Calculations on ZnPb$_2$SSe$_2$ [Cmc2$_1$] with DFT (r2SCAN) yield an enthalpy of formation of -0.68 eV per atom. With mTASK, we obtain for Ba2GaVO6 [Fm-3m] (remark: doubtful) a hole effective mass (harmonic mean over directions) of 1.506 m_0. Calculations on Cr2Co3 [I4/mmm] (at 10 GPa) with DFT (r2SCAN) (remark: doubtful) yield a magnetization M of 0.48 μ_B/atom. Calculations on InAlCs$_2$C$_4$O$_{12}$ [P$\bar{1}$] with hybrid DFT (HSE06) yield a calculated min. direct gap of 5.733 eV. With DFT (r2SCAN), we obtain for Al$_4$Rh$_7$CoMn$_4$ [P$\bar{4}$3m] (in the unit cell of Mn$_4$CoCu$_7$Al$_4$) a calculated band gap of 0.00 eV. With EAM (force field), we obtain for MgZrPd2 [I4mm] a volume per atom of 18.5 Å³/atom. Calculations on ZnCa$_4$S$_5$ [R$\bar{3}$m] with PET-MAD-S 1.6 (machine-learned potential) yield a compression modulus of 66 GPa. Calculations on Sn$_3$Gd [P4/mmm] (-1.5% [110] uniaxial strain, lateral dimensions fixed) with MS0 yield a magnetization M of 0.00 μ_B/atom. Calculations on FeNi8Ag2 [C2/m] with MACE-MPA-0 (machine-learned potential) yield a VRH shear modulus G of 64.04 GPa, a Young's modulus (Voigt–Reuss–Hill average) of 170.0 GPa, a Poisson's ratio (Hill) of 0.327, a polycrystalline longitudinal elastic wave velocity v$_l$ of 5.230 km/s, a polycrystalline shear wave velocity of 2.652 km/s and a Debye characteristic temperature from elastic data of 383.5 K. Calculations on AlCsAsH [P3m1] (+2.4% biaxial strain parallel to (0001)) with hybrid DFT (HSE06) yield a calculated min. direct gap of 2.361 eV, a hole effective mass (harmonic mean over directions) of 1.160 m_0, an E(ε) − E(0) of 7.802 meV per atom and a half-trace of the in-plane stress tensor (compression negative) of 2.035 GPa. With DFT-PBEsol, we obtain for PbAgSeF [P4/nmm] a calculated band gap of 1.17 eV. Calculations on C14H10Sb4 [P-1] with rVV10 yield an enthalpy of formation of 0.12 eV per atom.